Simulation summary

perovskite Ti3AlN by r2SCAN → ratio of the two largest principal plasma energies (smaller/larger) 1, solar absorptance of a flat surface 48 %, light transmittance τ_v of a layer of thickness 10 nm under daylight illumination 17 %, −ε_1/ε_2 at 633 nm 0.00, reflectance (633 nm) 47 %, 633 nm reflectivity contrast between light polarizations 0 points
Bi4SeS2 (space group R-3m, rhombohedral) by r²SCAN+rVV10 (remark: only rough, in a semimetal) → ratio of the two largest principal plasma energies (smaller/larger) 1
Ca3Pt2Ga2 (space group Pbcm, orthorhombic) by r2SCAN → ratio of the two largest principal plasma energies (smaller/larger) 0.71, solar absorptance of a flat surface 40 %, light transmittance τ_v of a layer of thickness 10 nm under daylight illumination 34 %, −ε_1/ε_2 at 633 nm 0.42, reflectance (633 nm) 60 %, 633 nm reflectivity contrast between light polarizations 24 points
ZnGa3Al2As6 (space group P31m, trigonal) by r2SCAN → ratio of the two largest principal plasma energies (smaller/larger) 1, solar absorptance of a flat surface 72 %, light transmittance τ_v of a layer of thickness 200 nm under daylight illumination 21 %, −ε_1/ε_2 at 555 nm 0.00, reflectance (555 nm) 25 %, 555 nm reflectivity contrast between light polarizations 4 points
CaLu3CO3 (space group R3m, rhombohedral) by r2SCAN → ratio of the two largest principal plasma energies (smaller/larger) 1, solar absorptance of a flat surface 59 %, light transmittance τ_v of a layer of thickness 200 nm under daylight illumination 3 %, −ε_1/ε_2 at 555 nm 0.00, reflectance (555 nm) 13 %, 555 nm reflectivity contrast between light polarizations 5 points
orthorhombic lanthanum titanium trioxide by r2SCAN (remark: only rough, in a semimetal) → ratio of the two largest principal plasma energies (smaller/larger) 0.93
Mg5In (space group Cmcm) by r2SCAN → ratio of the two largest principal plasma energies (smaller/larger) 0.99, solar absorptance of a flat surface 10 %, light transmittance τ_v of a layer of thickness 10 nm under daylight illumination 22 %, −ε_1/ε_2 at 633 nm 2.98, reflectance (633 nm) 90 %, 633 nm reflectivity contrast between light polarizations 1 points
PrNi12B6 (space group Cmc21, orthorhombic) by r2SCAN → ratio of the two largest principal plasma energies (smaller/larger) 0.75, solar absorptance of a flat surface 41 %, light transmittance τ_v of a layer of thickness 10 nm under daylight illumination 28 %, −ε_1/ε_2 at 633 nm 0.24, reflectance (633 nm) 58 %, 633 nm reflectivity contrast between light polarizations 3 points